Simulation summary

| Compound | Method | Remark | Result |
|---|---|---|---|
| surface reaction Al(C₂H₅)₂(CH₃)_ads → Al(C₂H₅)₂_ads + CH₃_ads on Al₃Ti(110), Al termination | rev-vdW-DF2 | this method missed its lab check | reaction barrier measured from the adsorbed reactant 0.01 eV; apparent activation energy relative to the gas-phase reactant -1.08 eV |
| solution-phase exchange [CrO₂F₂(OH)]⁻ + HF ⇄ [CrO₂F₃]⁻ + H₂O (solvent: water) | PBE0-D3(BJ)/SMD//B3LYP-D4 with 12 explicit outer waters | not checked against measurements, and ωB97M-V/SMD's mean absolute error on binding constants is 1.8 log units | base-10 logarithm of the equilibrium constant at 25 °C -0.2 |